Simulation summary

SevenNet-l3i5+D3(BJ) (machine-learned potential) run on γ-GaSe [R3m], +0.5% uniaxial strain along [11-20] finished: total energy per atom referenced to zero strain = 0.129 meV/atom, uniaxial stress (tension positive) = 0.334 GPa
WC run on trigonal Al1 In1 O8 W2 [P-3m1] finished: calculated minimum direct band gap = 4.414 eV
r²SCAN run on Ag2Te2Se [C2/m] finished: unit-cell parameter a = 7.263 Å, unit cell dimension b = 4.157 Å, c-axis lattice parameter = 9.072 Å, crystal density = 6.931 g/cc, average distance from each atom to its closest neighbor = 2.762 Å, angle β between the conventional lattice vectors a and c = 105.9 °
HSE06 run on monoclinic Co1 Cu3 Ni4 [P2/m], -1% biaxial strain in the (001) plane (remark: doubtful) finished: total energy per atom referenced to zero strain = 2.151 meV/atom, average in-plane stress (tensile positive) = -2.995 GPa
HSE06 run on monoclinic Co1 Fe2 Mn3 [P2/m], -1.5% biaxial strain in the (010) plane, other dimensions held finished: electronic DOS in a window of about ±0.4 eV centered on the Fermi energy = 0.318 states/eV per atom, maximum local spin moment = 3.420 μ_B
PBEsol run on tetragonal Cu2 In1 Ni2 Zr1 [P-4m2] finished: volume = 13.8 Å³ per atom
LDA run on monoclinic Hf4 S10 Zr1 [C2/m], +1.5% shear strain between [010] and [001] (remark: doubtful) finished: electron effective mass m* = 0.58 m_e
HSE06 run on orthorhombic Ag3 La4 Pd1 [Pmm2], +1.5% biaxial strain in the (001) plane, other dimensions held finished: calculated band gap = 0.00 eV